DFT results

compound & symmetry & method & width of hyperbolic range [eV] & mean interband ε2 from 800 to 2500 nm \\
\hline
ZrNiAl2 & Pnma & r²SCAN & 0.00 & 41 \\
tetragonal LaPt3Sn & P4mm & r²SCAN & 0.00 & 27 \\
AgZnAl4 & C2/m & r²SCAN & 0.00 & 57 \\
LaMgPt2 & R-3m & r²SCAN & 0.00 & 30 \\
monoclinic In6Ga5Sn & C2/m & r²SCAN & 0.00 & 68 \\
orthorhombic Y2Pd3Ga4 & Cmce & r²SCAN & 0.00 & 52 \\
orthorhombic Ca2LaIr & Pnma & r²SCAN & 0.00 & 31 \\
monoclinic SrAg3In & Cm & r²SCAN & 0.00 & 44 \\
rhombohedral La6RuIr & R-3 & r²SCAN & 0.00 & 37 \\
tetragonal Mg3Ge2 & P43212 & r²SCAN & 0.00 & 49 \\
tetragonal SrLaSn6 & P4/mmm & r²SCAN & 0.00 & 63 \\
tetragonal ScRu2Al & P4/mmm & r²SCAN & 0.00 & 22 \\